DFT results

Compound & Space group & Method & Remark & Result \\
\hline
cubic Ce$_4$Se$_3$Zn & Pm$\bar{3}$m & r2SCAN+rVV10 & - & magnetic moment 0.29 μ_B/atom \\
LaRh & Cmcm & r²SCAN & - & La-5d N(E$_F$) per eV per La atom 0.31; La-4f N(E$_F$) per eV per La atom 0.031; Rh-4d N(E$_F$) per eV per Rh atom 0.16 \\
BaSrAgSb & F-43m & r2SCAN+rVV10 shifted to the HSE06 gap & - & direct absorption coefficient at 589 nm 29 per μm; ideal PCE at 0.5 μm absorber thickness (direct transitions only) 6.6 % \\
orthorhombic Ca$_3$IrZn$_2$ & Pnma & r²SCAN & - & Ca-3d N(E$_F$) per eV per Ca atom 0.46; Ir-5d N(E$_F$) per eV per Ir atom 0.36; Zn-3d N(E$_F$) per eV per Zn atom 0.008 \\
Y2PdPt5 & Pbam & r²SCAN & - & ρλ along the worst axis 15.6 ×10⁻¹⁶ Ω m² \\
orthorhombic CSe$_3$Y$_4$ & Cmmm & r²SCAN & - & bulk modulus B 88 GPa \\
triclinic sodium orthoplumbate & P$\bar{1}$ & r2SCAN shifted to the HSE06 gap & - & n(0) 1.80; ion-clamped dielectric constant 3.25; optical constant n at 589 nm 1.91; birefringence in the long-wavelength limit 0.091; birefringence Δn at 589 nm 0.106; ν$_d$ 7.7 \\
monoclinic Au$_2$In$_4$La$_3$ & C2/m & r²SCAN & - & La-5d N(E$_F$) per eV per La atom 1.04; La-4f N(E$_F$) per eV per La atom 0.085; Au-5d N(E$_F$) per eV per Au atom 0.075; In-5s N(E$_F$) per eV per In atom 0.030; In-5p N(E$_F$) per eV per In atom 0.26 \\
tetragonal Mg$_2$Pt$_9$Y & P4/mmm & r²SCAN & - & wavelength of the reflectance dip 620 nm; dip reflectance 54 % \\
Ti2NbIr & Ama2 & r²SCAN & - & ρλ along the worst axis 16.4 ×10⁻¹⁶ Ω m² \\
monoclinic C$_{10}$H$_{10}$N$_2$O$_4$ & P2$_1$/c & r2SCAN+rVV10 & - & ⟨q$_{Bader}$⟩(C) 0.66 e; ⟨q$_{Bader}$⟩(H) 0.05 e; ⟨q$_{Bader}$⟩(O) -1.17 e; ⟨q$_{Bader}$⟩(N) -1.20 e \\
orthorhombic F$_6$FrMo & Immm & r2SCAN+U & - & spin splitting between the valence band edges 2.99 eV; fully spin-polarised energy range at the bottom of the conduction band 0.53 eV \\
tetragonal CeFeSi & P4/nmm & r²SCAN & - & optical absorption per unit volume of a small spherical particle in water between 400 and 700 nm 17 μm²/μm³; optical absorption per unit volume of a small spherical particle in water between 700 and 1350 nm 5.7 μm²/μm³ \\
Cr2AlB2 & P4/mbm & r²SCAN & - & interband part of Im ε(ω) at a photon energy of 3 eV 15; interband part of Im ε(ω) at a photon energy of 5 eV 15 \\
orthorhombic Ag$_4$Ca$_3$Si$_4$ & Immm & r²SCAN & metallic, and in good metals electrons carry most of the heat & ratio of bulk to shear moduli (K/G) 2.24; longitudinal sound velocity 4.79 km/s; shear sound velocity 2.53 km/s; average sound velocity 2.83 km/s; Θ$_D$ 306 K; κ$_{min}$ 0.72 W m-1 K-1 \\
tetragonal ordered RbI$_{0.5}$Br$_{1.5}$ & P4$_2$/nmc & r2SCAN+rVV10 & - & atomic volume 41.7 Å³ per atom \\
Rh2AuIn & Fm-3m & r²SCAN & - & g(E$_F$) 1.02 per eV per atom \\
monoclinic Ag$_5$In$_3$Mg$_2$ & C2/m & r²SCAN & - & optical reflectivity R at 450 nm 77 %; optical reflectivity R at 550 nm 76 %; optical reflectivity R at 633 nm 73 %; optical reflectivity R at 650 nm 73 % \\
hexagonal Cu$_2$ScZn & P6$_3$/mmc & r²SCAN & - & stiffness coefficient c$_{11}$ 177 GPa; stiffness coefficient c$_{12}$ 95.7 GPa; stiffness coefficient c$_{13}$ 67.9 GPa; stiffness coefficient c$_{33}$ 174 GPa; stiffness coefficient c$_{44}$ 34.5 GPa \\
monoclinic Mo$_5$Nb$_2$V$_5$ & C2/m & r²SCAN & - & average Bader volume of Nb 15.5 Å³; average Bader volume of V 11.7 Å³; average Bader volume of Mo 18.1 Å³ \\
orthorhombic CaMo$_2$O$_9$P$_2$ & Pnma & r2SCAN+U & - & energy above the convex hull 0.0 meV/atom; density 4.05 g cm⁻³ \\
monoclinic LiS$_2$Tl$_3$ & C2/m & r2SCAN+rVV10 & - & calculated band gap E$_g$ 1.24 eV \\
rhombohedral Cd$_2$NaO$_6$Pu & R3 & r2SCAN+U & - & atomic volume 13.8 Å³ per atom \\
hexagonal Bi$_2$CuHf$_6$ & P$\bar{6}$2m & r²SCAN & - & ε$_1$ at 633 nm 3.7; imaginary part of the dielectric function at 633 nm 19 \\